Computed values

formula, space group, case, theory, remark, result
Cr3Si-type Ti₃Pt, -, under biaxial strain of +2% in the (111) plane, r²SCAN, -, lowest optical phonon at the zone centre (negative if imaginary) 110.7 cm⁻¹
yttrium lanthanum gallium nitride Y₂LaGaN, "P4/mmm, tetragonal", -, PBEsol, -, lowest optical phonon at the zone centre (negative if imaginary) 65.28 cm⁻¹
tetragonal AgGaS₂, -, under biaxial strain of +3% in the (110) plane, PBEsol, -, lowest optical phonon at the zone centre (negative if imaginary) 37.11 cm⁻¹
Cd3ZnS3Te, P3m1, -1.5% biaxial strain in the (0001) plane, BEEF-vdW, -, "energy relative to the unstrained cell 3.530 meV/atom; mean in-plane stress, positive in tension -1.201 GPa"
strontium lanthanum palladium arsenide SrLaPd₄As₄, "Cmmm, orthorhombic", -, PBEsol, -, energy of formation -0.87 eV/atom
Ag1 Sc1 Se4 Si1, "I-4, tetragonal", -, PET-MAD-S 1.6 (machine-learned potential), -, elastic constant C44 14.40 GPa; Poisson's ratio (Hill average) 0.331; longitudinal speed of sound in a polycrystal 3.204 km/s; transverse speed of sound in a polycrystal 1.610 km/s; elastic Debye temperature 181.2 K
cesium potassium sodium antimonide CsKNaSb, "P-3m1, trigonal", -, PET-OMat-S (machine-learned potential), -, lowest optical phonon at the zone centre (negative if imaginary) 31.68 cm⁻¹
BaPb2F6, Immm, -, PBEsol, -, shear modulus (Hill average) 23.81 GPa; Young's modulus (Hill average) 64.23 GPa; Poisson's ratio (Hill average) 0.349; longitudinal speed of sound in a polycrystal 3.856 km/s; transverse speed of sound in a polycrystal 1.857 km/s
AuIn₂ intermetallic, "Fm-3m, cubic", +0.75% uniaxial strain parallel to [110], r²SCAN, -, lowest optical phonon at the zone centre (negative if imaginary) 112.8 cm⁻¹
tungsten titanium molybdenum telluride W₂TiMoTe₈, "P-6m2, hexagonal", +0.75% uniaxial strain parallel to [11-20], HISS, doubtful, calculated band gap 0.22 eV
Ba2TiGeO6, Fm-3m, -, PBEsol, -, bulk modulus 177 GPa
As1 Ca3 I2 Mg1 P1, "Pm, monoclinic", -, r²SCAN, -, mean electron mass 0.46 m_e